Crystal  Symmetry  Theory  D_calc [g/cm3]  ΔE vs. competing phases [meV/atom]  Energy of cohesion [eV atom⁻¹]  Electronic DOS g(EF) [per eV per atom]
As32BiCd15CuGe15  No. 81  r2SCAN  5.58  17  2.82  0.00